DFT results

Formula	Space group	Theory	Remark	Energy to release solid magnesium in the random phase approximation [eV per Mg atom]
trigonal BiMg₃Sb	P3m1, no. 156	the RPA on a reaction (on r2SCAN's orbitals, with some energies from r2SCAN)	with the correction of another form of a product	0.55